According to HSE, Cu2CdSiSe4 (space group Pmn21) (+3% uniaxial strain along [010]) has a calculated band gap Eg of 1.6 eV.